DFT results

compound, case, method, remark, result
onefold-coordinated O atom bonded to a single Hf near the interface of amorphous HfO₂ on monolayer WS₂, "1.4 Å into the amorphous HfO2 from interface 1, total charge 0, reaction: O-H → bare O + H on a nearby anion", r²SCAN+rVV10 + harmonic transition-state theory, "one path at one site in one model; only H's modes are counted, with one too many at the saddle; no tunnelling; not checked against measurements", "kinetic isotope effect on the forward rate, hydrogen over deuterium (at 125 °C) 1.8; kinetic isotope effect on the forward rate, hydrogen over deuterium (at 400 °C) 1.4"
unbroken Si–O bond near the interface of HfO₂/SiO₂ on (110) silicon, "1.0 Å into the amorphous SiO2 from interface 1, the upper (110) face of Si against SiO2, total charge 0, reaction: among the atoms of Si-O + H2O, a step that breaks O-H and forms O-H, O-Hf and Si-O", r²SCAN + harmonic transition-state theory, one path at one site in one model; a more direct path may be much lower; may include a change elsewhere in the stack; only H's modes are counted; no tunnelling; not checked against measurements, "kinetic isotope effect on the forward rate, hydrogen over deuterium (at 125 °C) 2.8; kinetic isotope effect on the forward rate, hydrogen over deuterium (at 400 °C) 2.0; kinetic isotope effect on the reverse rate, hydrogen over deuterium (at 125 °C) 3.4; kinetic isotope effect on the reverse rate, hydrogen over deuterium (at 400 °C) 2.3"